First-principles data

PBEsol predicts that orthorhombic La₃CeCo₂Ni₂N₂ (space group No. 69) (remark: doubtful: the cell and its end members may not have kept one structure) has an excess enthalpy over a mechanical mixture of P4/mmm La₂CoNiN and P4/mmm Ce₂CoNiN of 15.44 meV/atom.